First-principles data

Within r2SCAN+DMFT at 600 K with J = 0.2 eV and a fixed double counting, paramagnetic, with an assumed rate for phonons, Fe5Nb4Sb4 (space group P-43m) (j: 0.2, double counting: fixed, bands: r2scan, kelvin: 600) (remark: with mostly assumed scattering) is found to have a paramagnetic DMFT Seebeck coefficient at 600 K of -115 μV K⁻¹.
zirconium selenite (space group P21/c) was studied in r2SCAN+rVV10, where its calculated energy gap equals 4.2 eV.
Within r2SCAN+U, WVO5 (space group P4/nmm) (remark: the magnetic order is undecided) is found to have a maximum atomic magnetic moment μ_max of 0.64 μB, a magnetisation μ0M of 0.13 T, an unsigned degree of spin polarisation at EF of 100 % and an E(lowest non-FM order) − E(FM) of 1.4 meV per magnetic atom.
Be2MgSe3 (space group Cc) was studied in HSE06 hybrid DFT, where its calculated energy gap equals 3.5 eV.
yttrium tungstate (space group C2/c) was studied in r2SCAN meta-GGA, where its total magnetic moment per atom equals 0.0 μB per atom.
InMgLa6 (space group Fm-3m) was studied in r2SCAN meta-GGA, where its total magnetic moment per atom equals 0.0 μB per atom.
Within r2SCAN+U, CuCsO (space group Cmcm) is found to have a density of 4.53 g/cm^3.
The (11-23) surface of Cu3Sn2Sb (space group P63/mmc) was studied in r2SCAN meta-GGA, where its specific surface energy equals 0.8 J/m².
AlLu3CaSiO9 (space group P21/c) was studied in r2SCAN meta-GGA, where its ΔHf equals -3.6 eV atom⁻¹.
VCs3Se4 (space group Pnma) was studied in HSE06 hybrid DFT, where its calculated min. direct gap equals 2.40 eV.
MgBr2·6H2O(11-1) (space group C2/m) was studied in r2SCAN+rVV10 (remark: perhaps lowered by a distortion), where its specific surface energy equals 0.2 J/m².
Within r2SCAN meta-GGA, CaSe2 (space group Pa-3) is found to have a modulus of rigidity (G) of 15 GPa and an elastic modulus (E) of 40 GPa.